Computed values

γ-TaNO, (001) slab, t_film = 12.8 Å; DFT-PBEsol; CBM depth below vacuum: 4.47 eV
rock-salt CaO (space group Fm-3m), (110) surface, 3.4 Å film; PBE+D3(BJ); CBM depth below vacuum: 1.51 eV; vs experimental value: CaO (Fm-3m): electron affinity = 1 eV
PdAsSe (space group P213); DFT-PBEsol; average DOS within approximately ±0.4 eV of the Fermi level: 0.435 states/eV per atom
MnAu2 (space group #139), (001) slab, t_film = 8.6 Å; DFT-PBEsol; avg. NN distance rNN: 2.739 Å; separation of the film's two opposite outermost atomic planes: 7.122 Å; shortest interatomic distance: 2.719 Å
Si4GeCSn2 (space group #8); PET-OMAD-S (machine-learned potential); cell volume per atom: 20.6 Å³/atom
MnIn2O4 (space group I41/amd), F substituting for O, 1 in 16; DFT-PBE (remark: doubtful); total spin magnetic moment of the cell: 0.052 Bohr magnetons; largest on-site spin moment: 4.008 Bohr magnetons
Sr2SnBiP2 (space group P4mm); DFT-PBE; bulk elastic modulus: 41 GPa
La2Mg5Cd3 (space group #21); DFT-PBEsol; formation enthalpy: -0.09 eV per atom
Li2TaNbO6 (space group #146), Li_Nb (q = 0) defect, 40 atoms per supercell, pure elements as reference; DFT-PBEsol; formation energy: 12.63 eV
α-MgH2 (space group P42/mnm), (100) surface, 6.7 Å film; r2SCAN+D3(BJ)-ATM; surface energy γ: 0.75 J m-2
Cd2AsP3 (space group #5), v_Cd (q = 0) defect, 24 atoms per supercell, pure elements as reference; MACE-MPA-0 (machine-learned potential); formation energy: 0.78 eV
Al3InO6 (space group R3); DFT (LDA) (remark: doubtful); orientationally averaged effective hole mass (harmonic average): 2.481 m₀